DFT results

Compound, Theory, Energy from the start [eV]
"Si: the Si(001) surface with 3 O and 2 Si added, structure 69e441", r2SCAN, -0.32